Relaxed structures from a DFT study of the reaction Zr-O-H* + ZrCl4 → Zr-O-ZrCl3* + HCl (next cycle's ligand exchange; following O-H* + ZrCl4 → O-ZrCl3* + HCl and then O-ZrCl3* + H2O → O-ZrCl2(OH)* + HCl and then O-ZrCl2(OH)* + H2O → O-ZrCl(OH)2* + HCl and then O-ZrCl(OH)2* + H2O → O-Zr(OH)3* + HCl; the grafted Zr is bonded to one O and one OH of the surface) on α-cristobalite SiO2(101) with 4.9 single silanols per nm²

They can include metastable forms, forms that only their symmetry keeps from distorting, and reference structures, such as a clean host or a free molecule. Many lattices were held, and may come from another functional. Learned potentials proposed many of the starting structures, and made any amorphous part.

A slab (3 Cl, 17 H, 67 O, 32 Si and 2 Zr atoms), relaxed in r2SCAN+rVV10 with the first 40 atoms held:
121
Lattice="12.8567 0 0 -2.0524 12.6918 0 0 0 27.5" pbc="T T F"
H 7.08 2.814 6
H 3.353 5.987 6
H -0.375 9.16 6
H 8.755 12.333 6
H 1.73 0.184 6.474
H 10.859 3.357 6.474
H 7.132 6.53 6.474
H 3.405 9.703 6.474
O 5.86 1.102 7.332
O 2.133 4.275 7.332
O 11.262 7.448 7.332
O 7.535 10.621 7.332
Si 6.589 2.542 7.355
Si 2.862 5.715 7.355
Si -0.866 8.888 7.355
Si 8.264 12.061 7.355
Si 2.254 0.294 7.843
O 9.266 0.518 7.774
Si 11.383 3.467 7.843
O 5.539 3.691 7.774
Si 7.656 6.64 7.843
O 1.812 6.864 7.774
Si 3.929 9.813 7.843
O 10.942 10.037 7.774
O 0 2.816 7.898
O 9.129 5.989 7.898
O 5.402 9.162 7.898
O 1.675 12.335 7.898
Si 5.232 0.017 8.345
O 2.383 1.84 8.29
Si 1.505 3.19 8.345
O 11.512 5.013 8.29
Si 10.634 6.363 8.345
O 7.785 8.186 8.29
Si 6.907 9.536 8.345
O 4.058 11.358 8.29
O 7.806 2.577 8.414
O 4.078 5.75 8.414
O 0.351 8.923 8.414
O 9.48 12.096 8.414
Si 1.65 8.062 8.85
Si 9.108 1.72 8.851
O 10.41 2.675 8.866
Si 5.379 4.894 8.85
O 6.681 5.849 8.865
O 2.951 9.022 8.866
Si 10.78 11.237 8.85
O -0.775 12.196 8.867
O 5.232 0.664 9.83
O 1.522 3.835 9.821
O 10.644 7.016 9.822
O 6.934 10.168 9.829
O 8.938 1.134 10.349
O 5.192 4.313 10.346
O 1.46 7.445 10.33
O 10.584 10.654 10.341
Si 4.59 0.417 11.288
O 0.11 2.19 11.298
Si 0.877 3.616 11.276
O 9.263 5.355 11.289
Si 10.011 6.79 11.289
O 5.481 8.528 11.288
Si 6.295 9.922 11.286
O 1.756 11.697 11.268
O -0.139 4.813 11.624
O 8.984 7.985 11.641
O 5.288 11.152 11.615
O 3.58 1.62 11.683
Si 1.983 7.659 11.848
Si 9.458 1.36 11.868
Si 5.739 4.538 11.857
Si -1.747 10.841 11.862
O 7.196 3.881 12.048
O -0.282 10.194 12.046
O 10.918 0.708 12.108
O 3.446 7.021 12.07
O 9.59 2.92 12.234
O 5.859 6.099 12.227
O 2.124 9.233 12.173
O -1.604 12.411 12.237
Si 1.256 10.586 12.348
O 5.781 0.438 12.39
Si 12.466 1.088 12.371
O 2.072 3.658 12.369
Si 8.724 4.282 12.384
O 11.202 6.832 12.382
Si 4.976 7.443 12.396
O 7.456 9.961 12.407
Si 3.403 2.83 12.741
Si 5.075 12.313 12.71
O 8.402 0.592 12.835
O 4.7 3.759 12.829
Si -0.357 5.954 12.764
O 0.941 6.917 12.839
Si 8.789 9.113 12.8
O 10.064 10.106 12.843
O -0.072 1.778 13.82
O 1.518 11.162 13.824
O 8.82 4.885 13.879
O 5.256 8.017 13.874
H 9.691 5.095 14.238
O -0.713 5.266 14.192
O 4.755 11.595 14.171
O 3.109 2.226 14.256
O 8.63 8.48 14.274
H 2.175 1.97 14.371
H -0.245 4.466 14.449
H 4.648 8.56 14.43
H 5.324 10.861 14.446
H 7.823 7.985 14.455
H -0.107 1.252 14.629
Zr 2.717 11.271 15.383
O 3.904 9.612 15.58
O 5.046 0.535 15.694
Cl 4.902 4.095 16.149
H 3.758 9.023 16.328
Zr 3.999 1.926 16.441
Cl 1.622 1.345 16.625
O 1.577 10.952 16.886
H 1.071 11.204 17.658
Cl 4.43 1.569 18.74

A slab (3 Cl, 17 H, 67 O, 32 Si and 2 Zr atoms), relaxed in r2SCAN+rVV10 with the first 40 atoms held:
121
Lattice="12.8567 0 0 -2.0524 12.6918 0 0 0 27.5" pbc="T T F"
H 7.08 2.814 6
H 3.353 5.987 6
H -0.375 9.16 6
H 8.755 12.333 6
H 1.73 0.184 6.474
H 10.859 3.357 6.474
H 7.132 6.53 6.474
H 3.405 9.703 6.474
O 5.86 1.102 7.332
O 2.133 4.275 7.332
O 11.262 7.448 7.332
O 7.535 10.621 7.332
Si 6.589 2.542 7.355
Si 2.862 5.715 7.355
Si -0.866 8.888 7.355
Si 8.264 12.061 7.355
Si 2.254 0.294 7.843
O 9.266 0.518 7.774
Si 11.383 3.467 7.843
O 5.539 3.691 7.774
Si 7.656 6.64 7.843
O 1.812 6.864 7.774
Si 3.929 9.813 7.843
O 10.942 10.037 7.774
O 0 2.816 7.898
O 9.129 5.989 7.898
O 5.402 9.162 7.898
O 1.675 12.335 7.898
Si 5.232 0.017 8.345
O 2.383 1.84 8.29
Si 1.505 3.19 8.345
O 11.512 5.013 8.29
Si 10.634 6.363 8.345
O 7.785 8.186 8.29
Si 6.907 9.536 8.345
O 4.058 11.358 8.29
O 7.806 2.577 8.414
O 4.078 5.75 8.414
O 0.351 8.923 8.414
O 9.48 12.096 8.414
Si 1.647 8.065 8.842
Si 10.779 11.237 8.849
Si 9.105 1.718 8.853
O 10.409 2.671 8.868
Si 5.379 4.895 8.858
O 6.683 5.848 8.865
O 2.953 9.018 8.868
O -0.774 12.192 8.865
O 5.272 0.662 9.829
O 1.501 3.812 9.839
O 10.658 7.004 9.823
O 6.975 10.164 9.829
O 8.9 1.133 10.35
O 1.415 7.462 10.318
O 10.575 10.636 10.331
O 5.193 4.351 10.369
O 5.58 8.435 11.222
O 1.763 11.66 11.171
Si 4.595 0.385 11.263
O 0.111 2.136 11.306
Si 0.888 3.557 11.314
O 9.306 5.279 11.256
Si 10.045 6.723 11.286
Si 6.356 9.851 11.279
O 5.295 11.035 11.615
O 3.608 1.582 11.667
O -0.125 4.75 11.711
O 8.991 7.892 11.658
Si 1.976 7.659 11.818
Si 11.102 10.827 11.849
Si 9.432 1.302 11.872
Si 5.704 4.519 11.901
O 3.444 7.006 11.946
O -0.282 10.177 12.017
O 10.891 0.652 12.054
O 7.186 3.908 12.075
O 2.133 9.23 12.177
O -1.609 12.388 12.224
O 9.537 2.852 12.294
Si 4.949 7.44 12.337
Si 1.253 10.582 12.273
O 5.768 0.329 12.396
Si 12.427 1.049 12.385
O 2.08 3.563 12.404
Si 8.731 4.252 12.375
O 5.798 6.067 12.369
O 11.228 6.77 12.38
O 7.492 9.882 12.421
Si 5.069 12.203 12.688
O 8.38 0.495 12.829
Si 3.398 2.726 12.81
Si -0.31 5.93 12.807
O 0.966 6.926 12.834
Si 8.831 9.033 12.806
O 10.078 10.061 12.828
O 4.694 3.693 12.852
O 5.044 8.289 13.723
O 1.527 11.243 13.726
O 8.89 4.925 13.85
O 12.503 1.623 13.894
O 4.716 11.434 14.141
H 0.499 1.91 14.242
H 9.778 4.914 14.232
H 5.086 10.533 14.233
O 3.078 2.077 14.252
O -0.554 5.269 14.266
H 8.434 7.462 14.339
O 8.707 8.383 14.277
H 4.614 7.919 14.513
H 3.776 1.661 14.79
H -0.32 5.827 15.022
Zr 2.708 11.408 15.26
O 4.921 0.603 15.813
Cl 3.224 6.601 15.864
O 3.535 9.734 15.887
Cl -0.023 7.906 16.189
H 5.374 1.179 16.432
O 1.305 10.588 16.592
H 0.346 10.673 16.554
Zr 2.23 8.595 16.795
Cl 2.644 8.536 19.103

A slab (3 Cl, 17 H, 67 O, 32 Si and 2 Zr atoms), relaxed in r2SCAN+rVV10 with the first 40 atoms held:
121
Lattice="12.8567 0 0 -2.0524 12.6918 0 0 0 27.5" pbc="T T F"
H 7.08 2.814 6
H 3.353 5.987 6
H -0.375 9.16 6
H 8.755 12.333 6
H 1.73 0.184 6.474
H 10.859 3.357 6.474
H 7.132 6.53 6.474
H 3.405 9.703 6.474
O 5.86 1.102 7.332
O 2.133 4.275 7.332
O 11.262 7.448 7.332
O 7.535 10.621 7.332
Si 6.589 2.542 7.355
Si 2.862 5.715 7.355
Si -0.866 8.888 7.355
Si 8.264 12.061 7.355
Si 2.254 0.294 7.843
O 9.266 0.518 7.774
Si 11.383 3.467 7.843
O 5.539 3.691 7.774
Si 7.656 6.64 7.843
O 1.812 6.864 7.774
Si 3.929 9.813 7.843
O 10.942 10.037 7.774
O 0 2.816 7.898
O 9.129 5.989 7.898
O 5.402 9.162 7.898
O 1.675 12.335 7.898
Si 5.232 0.017 8.345
O 2.383 1.84 8.29
Si 1.505 3.19 8.345
O 11.512 5.013 8.29
Si 10.634 6.363 8.345
O 7.785 8.186 8.29
Si 6.907 9.536 8.345
O 4.058 11.358 8.29
O 7.806 2.577 8.414
O 4.078 5.75 8.414
O 0.351 8.923 8.414
O 9.48 12.096 8.414
Si 1.648 8.065 8.842
Si 10.779 11.237 8.849
Si 9.105 1.718 8.853
O 10.409 2.671 8.869
Si 5.379 4.894 8.856
O 6.682 5.848 8.866
O 2.954 9.019 8.869
O -0.773 12.192 8.866
O 5.269 0.663 9.829
O 1.506 3.812 9.839
O 10.655 7.002 9.825
O 6.974 10.168 9.828
O 8.9 1.129 10.349
O 1.42 7.464 10.319
O 10.576 10.638 10.332
O 5.189 4.345 10.365
O 5.587 8.433 11.216
O 1.771 11.657 11.176
Si 4.598 0.384 11.266
O 0.118 2.134 11.305
Si 0.894 3.556 11.313
O 9.311 5.278 11.268
Si 10.049 6.722 11.292
Si 6.357 9.851 11.277
O 5.293 11.03 11.621
O 3.609 1.577 11.681
O -0.121 4.749 11.706
O 8.997 7.891 11.668
Si 1.984 7.657 11.819
Si -1.749 10.828 11.848
Si 9.436 1.297 11.87
Si 5.71 4.513 11.892
O 3.453 7.005 11.946
O -0.277 10.176 12.013
O 10.897 0.648 12.05
O 7.189 3.894 12.059
O 2.138 9.227 12.185
O -1.604 12.388 12.227
O 9.542 2.847 12.292
Si 4.961 7.434 12.33
Si 1.257 10.579 12.275
O 5.775 0.332 12.396
Si 12.43 1.049 12.385
O 2.086 3.566 12.403
Si 8.73 4.243 12.377
O 5.811 6.061 12.354
O 11.237 6.769 12.381
O 7.496 9.883 12.417
Si 5.072 12.202 12.691
O 8.387 0.489 12.828
Si 3.402 2.73 12.815
O 4.701 3.694 12.85
Si -0.302 5.926 12.806
O 0.975 6.921 12.834
Si 8.835 9.04 12.808
O 10.085 10.063 12.829
O 5.071 8.274 13.721
O 1.525 11.239 13.73
O 12.503 1.627 13.891
O 8.864 4.902 13.857
O 4.715 11.439 14.147
H 0.493 1.933 14.235
H 9.748 4.924 14.245
H 5.093 10.543 14.246
O 3.08 2.101 14.265
O -0.54 5.258 14.262
O 8.721 8.408 14.288
H 8.309 7.543 14.377
H 4.626 7.906 14.503
H 3.77 1.661 14.794
H -0.298 5.81 15.021
Zr 2.703 11.386 15.267
O 4.904 0.58 15.825
Cl 3.234 6.571 15.812
O 3.545 9.71 15.872
Cl -0.006 7.857 16.229
H 5.362 1.16 16.438
O 1.322 10.543 16.607
H 0.362 10.622 16.591
Zr 2.258 8.554 16.785
Cl 2.716 8.464 19.083

A slab (3 Cl, 17 H, 67 O, 32 Si and 2 Zr atoms), relaxed in r2SCAN+rVV10 with the first 40 atoms held:
121
Lattice="12.8567 0 0 -2.0524 12.6918 0 0 0 27.5" pbc="T T F"
H 7.08 2.814 6
H 3.353 5.987 6
H -0.375 9.16 6
H 8.755 12.333 6
H 1.73 0.184 6.474
H 10.859 3.357 6.474
H 7.132 6.53 6.474
H 3.405 9.703 6.474
O 5.86 1.102 7.332
O 2.133 4.275 7.332
O 11.262 7.448 7.332
O 7.535 10.621 7.332
Si 6.589 2.542 7.355
Si 2.862 5.715 7.355
Si -0.866 8.888 7.355
Si 8.264 12.061 7.355
Si 2.254 0.294 7.843
O 9.266 0.518 7.774
Si 11.383 3.467 7.843
O 5.539 3.691 7.774
Si 7.656 6.64 7.843
O 1.812 6.864 7.774
Si 3.929 9.813 7.843
O 10.942 10.037 7.774
O 0 2.816 7.898
O 9.129 5.989 7.898
O 5.402 9.162 7.898
O 1.675 12.335 7.898
Si 5.232 0.017 8.345
O 2.383 1.84 8.29
Si 1.505 3.19 8.345
O 11.512 5.013 8.29
Si 10.634 6.363 8.345
O 7.785 8.186 8.29
Si 6.907 9.536 8.345
O 4.058 11.358 8.29
O 7.806 2.577 8.414
O 4.078 5.75 8.414
O 0.351 8.923 8.414
O 9.48 12.096 8.414
Si 9.103 1.719 8.848
O 10.409 2.671 8.867
Si 5.379 4.893 8.85
O 6.681 5.849 8.866
Si 1.65 8.064 8.855
O 2.953 9.021 8.867
Si 10.78 11.241 8.854
O -0.771 12.193 8.866
O 5.281 0.664 9.819
O 1.547 3.81 9.835
O 10.641 7.005 9.827
O 6.911 10.16 9.836
O 8.887 1.128 10.335
O 5.19 4.303 10.341
O 1.451 7.486 10.351
O 10.581 10.702 10.363
Si 4.605 0.372 11.243
O 0.087 2.144 11.244
O 1.808 11.631 11.195
Si 0.884 3.553 11.281
O 9.244 5.335 11.283
Si 10.011 6.762 11.293
O 5.495 8.491 11.303
Si 6.291 9.897 11.3
O 3.547 1.55 11.578
O -0.118 4.762 11.627
O 8.997 7.965 11.656
O 5.265 11.105 11.666
Si 9.427 1.336 11.847
Si 5.713 4.498 11.864
Si 1.956 7.656 11.882
Si 11.095 10.878 11.89
O 10.884 0.668 12.023
O 7.178 3.861 12.067
O 3.427 7.031 12.084
O -0.287 10.245 12.055
O 9.572 2.894 12.222
O 5.813 6.052 12.262
O 2.08 9.22 12.288
Si 1.256 10.61 12.34
O -1.629 12.436 12.331
O 5.76 0.425 12.379
Si 12.401 1.104 12.367
O 2.056 3.536 12.409
Si 8.713 4.259 12.38
O 11.205 6.777 12.382
Si 4.964 7.419 12.413
O 7.465 9.943 12.406
Si 3.404 2.707 12.7
Si 5.049 12.298 12.726
O 8.381 0.572 12.83
O 4.67 3.677 12.8
Si -0.359 5.891 12.77
Si 8.797 9.1 12.807
O 0.924 6.876 12.851
O 10.068 10.097 12.853
O 12.533 1.877 13.79
O 1.52 11.324 13.765
H 2.953 0.947 13.941
O 8.833 4.861 13.875
O 5.254 7.987 13.891
O 3.239 1.859 14.124
H 9.713 5.062 14.218
O -0.708 5.173 14.184
O 4.695 11.646 14.209
H -0.426 4.256 14.297
O 8.638 8.472 14.284
H 4.665 8.566 14.426
H 7.831 7.976 14.463
H 5.282 10.954 14.549
H 0.089 1.448 14.556
Zr 2.638 11.201 15.408
O 3.925 9.626 15.597
O 4.856 0.409 15.981
Cl 4.253 4.073 16.046
H 3.777 9.004 16.318
Cl 1.403 0.916 16.354
Zr 3.659 1.812 16.469
O 1.398 10.594 16.726
H 0.668 10.638 17.343
Cl 3.842 1.771 18.818
